Calculated properties

formula, space group, system, method, remark, result
α-quartz SiO2, No. 154, "copper atom occupying a silicon lattice site (Cu_Si), M_tot = 3 μ_B at q = 0, M_tot = 2 μ_B at q = -1", DFT-r2SCAN, such energies were too low in their lab check, vertical emission energy if radiative (electron capture at charge 0) 4.07 eV; vertical photoionization energy (electron release from charge -1) 5.77 eV; vertical emission energy if radiative (hole capture at charge -1) 0.84 eV; vertical photoionization energy (hole release from charge 0) 2.54 eV
the gas-phase dissociative electron attachment e⁻ + TiCl3(NCO) → TiCl3 + NCO⁻, -, -, r2SCAN-D4//ωB97X-D3(BJ), not checked against measurements, thermochemical threshold energy at 0 K 0.87 eV